Calculated properties

| formula | case | theory | remark | thermodynamically stable charge state with EF at the 4H-SiC valence band maximum [e] | q at EF = E_CBM (4H-SiC) [e] |
|---|---|---|---|---|---|
| silicon vacancy close to the interface between a SiO₂ overlayer and 4H-SiC(11̄00) | on the 4H-SiC side, 5.5 Å from interface 1, site with 4 C nearest neighbors | HSE06 | one site in one model; shallow levels aren't counted; the defect moves or rebonds away from this site | 2 | -3 |